DFT results

crystal, space group, system, functional, remark, result
isolated neutral Te–Ba diatomic system, -, "lowest state found, head-on (180° c.m. scattering), c.m. energies", scalar-relativistic LDA, not checked against measurements, r_min at 1 eV 2.178 Å; r_min at 3 eV 2.101 Å; r_min at 10 eV 1.920 Å; r_min at 30 eV 1.658 Å; r_min at 100 eV 1.322 Å; r_min at 300 eV 1.024 Å
"a rearranged form of amorphous SiO2 with OH, after replacing 0.7 OH per nm² by F", -, 1.45 nm² cell, r2SCAN+rVV10, one patch of a glass that a learned potential made, "E_vac(modified) − E_vac(unmodified), each relative to the potential deep in the slab 0.16 eV"
IGZO (InGaZnO4), P2/m, "defect pair of a missing oxygen atom and a gallium-on-zinc antisite, cation-ordered structure, O site coordinated by 3 In + 1 Zn (mean distance 2.12 Å), total magnetic moment 0 μB for q = +3 and 1 μB for q = +2", r2SCAN + one-dimensional multiphonon theory with HSE06 coupling, "one charge is never the lowest (negative U); the pair isn't bound at some charges; from an extrapolated curve; near or past the s-wave limit, so it only shows fast capture; such values missed their lab check badly, and real capture can be far faster", "direct NMP electron capture cross section, 300 K, charge state +3 5.2e-12 cm²"
surface reaction N2O(ads) → NO(ads) + N(ads) on Ru(0001) precovered with 1.9 ethylcyclopentadienyl groups per nm², -, supercell area of 1.59 nm², harmonic transition-state theory on r2SCAN+rVV10//rev-vdW-DF2, the same calculation in rev-vdW-DF2 missed its lab check on clean surfaces' barriers, "base-10 logarithm of the forward reaction rate constant in s⁻¹ at 200 °C 11.0; base-10 logarithm of the forward reaction rate constant in s⁻¹ at 300 °C 11.3; base-10 logarithm of the forward reaction rate constant in s⁻¹ at 400 °C 11.6; log10(k_rev/s⁻¹) at 300 °C, per site at unit coverages -4.9; log10 of the probability of reaction per impinging gas molecule at 300 °C, provided the layer does not block it 0.0"
silicon (Si), -, "substitutional titanium atom, charge -1, spin 1/2, about D2d symmetry, nucleus: Ti with 4 Si at 2.50 Å, part of the defect and with the most spin", PBEsol on HSE06 geometries, sensitive to the k-mesh, ∫(ρ↑ − ρ↓) dV over the atom's Voronoi cell 0.423 electrons
"Mo(NMe2)4 adsorbed on hydroxylated monoclinic HfO2(-111), with 2.3 terminal OH and 2.3 bridging OH per nm²", -, "non-dissociative adsorption, θ = 0.76 nm⁻²", r2SCAN+rVV10, not fully relaxed, shortest N(adsorbate)-Hf(surface) bond length 2.35 Å; shortest Mo(adsorbate)-O(surface) bond length 2.30 Å; maximum change in Mo–N bond length upon adsorption 0.241 Å; maximum change in C–N bond length upon adsorption 0.022 Å; maximum change in C–H bond length upon adsorption -0.010 Å
surface reaction N2H4* + Br* ⟶ NH2NH* + HBr* on the Mo(110) slab, -, -, optB88-vdW//rev-vdW-DF2, "the same calculation in rev-vdW-DF2 missed its lab check; only an estimate, as no saddle converged", activation energy relative to the separately adsorbed reactants 1.84 eV